DFT results

With PET-OMATPES, in a cluster expansion on structures that the potential relaxed and DFT didn't, we obtain for tetragonal Ba3Fe4Zn2As4P2 (I4/mmm, #139) (pair: As P) (remark: from a poor fit and not scaled to DFT) an ordering energy by a learned potential's cluster expansion, scaled to DFT of -7 meV per atom.